Sr₆PtC₂N₇ (P2₁2₁2) by r²SCAN => gap slope with pressure -10.4 meV/GPa, computed gap slope with log volume 0.66 eV, computed least direct gap slope with log volume 0.00 eV, log moment slope with log volume 0.24, hydrostatic bulk modulus 63.5 GPa
CaAu2(SO4)4 (C2/m) by r²SCAN => gap slope with pressure 31.8 meV/GPa, computed gap slope with log volume -0.74 eV, computed least direct gap slope with log volume -0.42 eV, hydrostatic bulk modulus 23.3 GPa
VMgSi₂O₆ (C2/c) by r2SCAN+U => gap slope with pressure -7.3 meV/GPa, computed gap slope with log volume 0.90 eV, computed least direct gap slope with log volume 0.92 eV, log moment slope with log volume 0.21, hydrostatic bulk modulus 122 GPa
zirconium triselenide (P2₁/m) by r2SCAN+rVV10 => gap slope with pressure -141 meV/GPa, computed gap slope with log volume 4.88 eV, computed least direct gap slope with log volume 4.53 eV, hydrostatic bulk modulus 34.6 GPa
Sr3NiTa2O9 (P-3m1) by r2SCAN+U => gap slope with pressure -28.1 meV/GPa, computed gap slope with log volume 4.60 eV, computed least direct gap slope with log volume 4.64 eV, log moment slope with log volume -0.07, hydrostatic bulk modulus 164 GPa
Mg2Mn3O8 (Pmn21) by r2SCAN+U => gap slope with pressure 17.2 meV/GPa, computed gap slope with log volume -2.63 eV, computed least direct gap slope with log volume -2.83 eV, log moment slope with log volume 0.33, hydrostatic bulk modulus 152 GPa
MgCa₂F₆ (P4₂/mnm) by r²SCAN => gap slope with pressure 56.6 meV/GPa, computed gap slope with log volume -4.57 eV, computed least direct gap slope with log volume -4.57 eV, hydrostatic bulk modulus 80.8 GPa
IrPSe (P213) by r²SCAN => gap slope with pressure -11.9 meV/GPa, computed gap slope with log volume 2.22 eV, computed least direct gap slope with log volume -2.34 eV, hydrostatic bulk modulus 187 GPa
C₈H₁₀N₂O₃ (Cc) by r2SCAN+rVV10 => gap slope with pressure -119 meV/GPa, computed gap slope with log volume 1.32 eV, computed least direct gap slope with log volume 1.32 eV, hydrostatic bulk modulus 11.1 GPa
C₈H₄N₂O₂ (P2₁/c) by r2SCAN+rVV10 => gap slope with pressure -205 meV/GPa, computed gap slope with log volume 3.07 eV, computed least direct gap slope with log volume 1.59 eV, hydrostatic bulk modulus 15.0 GPa
ordered Mg₀.₅Cd₀.₅Te₀.₇₅Se₀.₂₅ (C2) by r2SCAN+rVV10 => gap slope with pressure 74.4 meV/GPa, computed gap slope with log volume -3.20 eV, computed least direct gap slope with log volume -3.20 eV, hydrostatic bulk modulus 43.1 GPa
C₉H₁₀N₃O₉Sm (P1̄) by r2SCAN+rVV10 (remark: 4f levels left out) => gap slope with pressure -78.3 meV/GPa, computed gap slope with log volume 1.60 eV, computed least direct gap slope with log volume 1.63 eV, hydrostatic bulk modulus 20.5 GPa
C₁₀H₁₅NO (P2₁) by r2SCAN+rVV10 => gap slope with pressure 81.7 meV/GPa, computed gap slope with log volume -0.93 eV, computed least direct gap slope with log volume -0.60 eV, hydrostatic bulk modulus 11.3 GPa
Sr2GaTaO6 (I4/m) by r²SCAN => gap slope with pressure 17.5 meV/GPa, computed gap slope with log volume -3.15 eV, computed least direct gap slope with log volume -3.15 eV, hydrostatic bulk modulus 180 GPa
C₇H₁₂N₂O₂ (P1̄) by r2SCAN+rVV10 => gap slope with pressure -41.9 meV/GPa, computed gap slope with log volume 0.65 eV, computed least direct gap slope with log volume 0.88 eV, hydrostatic bulk modulus 15.6 GPa
W₂CrLiO₈ (C2/c) by r2SCAN+U => gap slope with pressure -8.7 meV/GPa, computed gap slope with log volume 1.12 eV, computed least direct gap slope with log volume 1.04 eV, log moment slope with log volume 0.11, hydrostatic bulk modulus 129 GPa
CrIn₂SbO₈ (Cmmm) by r2SCAN+U => gap slope with pressure 16.0 meV/GPa, computed gap slope with log volume -3.07 eV, computed least direct gap slope with log volume -3.77 eV, log moment slope with log volume 1.63, hydrostatic bulk modulus 192 GPa
RuO₂F (Pnna) by r²SCAN => gap slope with pressure -30.0 meV/GPa, computed gap slope with log volume 1.19 eV, computed least direct gap slope with log volume 1.52 eV, log moment slope with log volume 0.05, hydrostatic bulk modulus 39.5 GPa
Rh₅RbS₈ (C2/m) by r²SCAN => gap slope with pressure -43.1 meV/GPa, computed gap slope with log volume 3.06 eV, computed least direct gap slope with log volume 0.87 eV, hydrostatic bulk modulus 71.1 GPa
FeLa₂CaO₆ (C2/m) by r2SCAN+U => gap slope with pressure -15.6 meV/GPa, computed gap slope with log volume 2.01 eV, computed least direct gap slope with log volume 1.38 eV, log moment slope with log volume 0.22, hydrostatic bulk modulus 129 GPa
ordered AlSb₀.₇₅As₀.₂₅ (P4̄3m) by r2SCAN+rVV10 => gap slope with pressure 40.3 meV/GPa, computed gap slope with log volume -2.47 eV, hydrostatic bulk modulus 61.3 GPa
NaBa2Ni3O6 (C2/m) by r2SCAN+U => gap slope with pressure -10.4 meV/GPa, computed gap slope with log volume 0.90 eV, computed least direct gap slope with log volume 0.89 eV, log moment slope with log volume 0.40, hydrostatic bulk modulus 86.6 GPa
AgNa₂As (Cmcm) by r²SCAN => gap slope with pressure -12.1 meV/GPa, computed gap slope with log volume 0.38 eV, computed least direct gap slope with log volume -0.03 eV, hydrostatic bulk modulus 31.7 GPa
Sm₃BO₃S₃ (P1̄) by r²SCAN (remark: 4f levels left out) => gap slope with pressure -23.0 meV/GPa, computed gap slope with log volume 2.25 eV, computed least direct gap slope with log volume 2.17 eV, hydrostatic bulk modulus 97.9 GPa
C28H28N4O2S2 (P-1) by r2SCAN+rVV10 => gap slope with pressure -6.3 meV/GPa, computed gap slope with log volume 0.07 eV, computed least direct gap slope with log volume -0.03 eV, hydrostatic bulk modulus 11.1 GPa
ordered BaTe₀.₅Se₀.₃₇₅S₀.₁₂₅ (R3̄m) by r2SCAN+rVV10 => gap slope with pressure -53.4 meV/GPa, computed gap slope with log volume 1.96 eV, hydrostatic bulk modulus 36.7 GPa
ScRbO₂ (R3̄m) by r²SCAN => gap slope with pressure 9.7 meV/GPa, computed gap slope with log volume -1.03 eV, computed least direct gap slope with log volume -0.88 eV, hydrostatic bulk modulus 106 GPa
La2Si2O7 (P1) by r²SCAN => gap slope with pressure 36.2 meV/GPa, computed gap slope with log volume -4.54 eV, computed least direct gap slope with log volume -4.64 eV, hydrostatic bulk modulus 126 GPa
salesite basic copper iodate by r2SCAN+rVV10 => gap slope with pressure -19.7 meV/GPa, computed gap slope with log volume 0.61 eV, computed least direct gap slope with log volume 0.37 eV, log moment slope with log volume 0.02, hydrostatic bulk modulus 30.7 GPa
tribarium silicate (I4/mcm) by r²SCAN => gap slope with pressure -25.4 meV/GPa, computed gap slope with log volume 2.11 eV, computed least direct gap slope with log volume 2.09 eV, hydrostatic bulk modulus 83.1 GPa
Sr2Sb3 (P21/c) by r2SCAN+rVV10 => gap slope with pressure -44.0 meV/GPa, computed gap slope with log volume 1.58 eV, computed least direct gap slope with log volume 2.61 eV, hydrostatic bulk modulus 35.9 GPa
K₃MoO₇P (C2/m) by r²SCAN => gap slope with pressure 38.1 meV/GPa, computed gap slope with log volume -1.48 eV, computed least direct gap slope with log volume -1.75 eV, hydrostatic bulk modulus 38.8 GPa